Computed values

NaAgNb2O6 [R3] was studied in GW (G0W0@r²SCAN), where its calculated electronic band gap equals 3.83 eV.